Simulation summary

| formula | case | functional | remark | result |
|---|---|---|---|---|
| amorphous SiO$_2$ with 4.1 OH groups/nm² | N atom (in C8H25MoN4; bonded to 2 C and Mo; one of 3 alike) of reacted Mo(NMe2)4 (turned into C8H25MoN4 (with H from the slab, on O)), adsorbed at a surface density of 0.69 × 10¹⁴ per cm² | PBEsol ΔSCF on r2SCAN+rVV10 geometries | not checked against measurements; one small patch, and a learned potential made the glass; the surface is metastable, as it has a lower form; other products may be lower | core-level N 1s binding-energy shift (relative to N bonded to 2 C and Mo in gaseous Mo(NMe2)4) -0.12 eV |
| gas-phase dissociative ionization e⁻ + SnCl2(py) → SnCl(py) + Cl⁺ + 2 e⁻ | py: pyridine | r2SCAN-D4//ωB97X-D3(BJ) | not checked against measurements | thermochemical threshold at 0 K 17.05 eV |
| hydroxylated (0001) surface of α-Al$_2$O$_3$ at a bridging OH coverage of 15.3 nm⁻² | band of the bend of OH bonded to two Al and Mo (the 3rd highest in wavenumber of 4 such; one mode per cell) at the reacting site after the step O-H* + MoOCl4 → O-MoOCl3* + HCl, cell area 1.4 nm² | PBEsol | not checked against measurements; the product may have lower forms; rough, from few k-points | infrared band strength per cell, summed over the two in-plane axes 310 km/mol |
| Cl substituting for Cu at the Σ5 (310)[001] symmetric tilt grain boundary in θ-CuAl2 | one solute atom per 0.91 nm² | RPBE | not checked against measurements | Δ(2γ_int) per solute atom in the Rice-Wang model, solute at its most stable site on either fracture surface (negative = embrittling) -3.12 eV |